Computed values

We ran r2SCAN on the Au_Pd defect in Co₄MnPd (space group P2/m) (1-in-6 replacement) and found that its lattice constant a is 4.396 Å, its unit cell dimension b is 2.642 Å, its length of lattice vector c is 6.314 Å, its average distance from the dopant site to its 12 nearest neighbors is 2.642 Å and its per-atom volume change ΔV/V0 is 0.537 %. We ran r2SCAN on In₆Pd₄Sr (space group I-42m) and found that its lattice constant a is 7.036 Å, its length of lattice vector c is 10.00 Å, its density is 8.063 g/cm³, its average nearest-neighbor distance is 2.727 Å and its minimum interatomic distance is 2.653 Å. When ordered VSnS₂.₅Se₁.₅ (space group Pm) is calculated with r²SCAN+D3(BJ), the lattice constant a is 6.359 Å, the unit cell dimension b is 3.512 Å and the length of lattice vector c is 11.61 Å. We ran HSE06 on Hg substituting for Cd (site 2 of 3) in KLiCd3O4 (space group Cm) (11.1% Hg) and found that its lattice constant a is 11.87 Å, its unit cell dimension b is 3.619 Å, its length of lattice vector c is 8.605 Å, its average distance from the dopant site to its 4 nearest neighbors is 2.269 Å and its per-atom volume change ΔV/V0 is 0.594 %. We ran r2SCAN on Ag substituting for Sr in antiperovskite Sr3SnO (space group Pm-3m) (1 in 24) and found that its lattice constant a is 5.141 Å, its average distance from the dopant site to its 2 nearest neighbors is 2.837 Å and its per-atom volume change ΔV/V0 is -0.381 %. We ran r2SCAN on the Pd_Co defect in CoRuSc₂ (space group P4/mmm) (1-in-8 replacement) and found that its lattice constant a is 3.169 Å, its length of lattice vector c is 6.287 Å, its average distance from the dopant site to its 8 nearest neighbors is 2.782 Å and its per-atom volume change ΔV/V0 is 1.128 %. We ran r2SCAN on the Nb_Ti defect in Sn₃SrTi (space group P6₃/mmc) (1-in-6 replacement) and found that its lattice constant a is 6.963 Å, its length of lattice vector c is 6.321 Å, its average distance from the dopant site to its 8 nearest neighbors is 2.906 Å and its per-atom volume change ΔV/V0 is 0.117 %. When delta-AuSn is calculated with r2SCAN, the lattice constant a is 4.360 Å and the length of lattice vector c is 5.598 Å. Measurements on it find a = 4.323, c = 5.523 Å (NiAs (B8) type, powder, X-ray diffraction).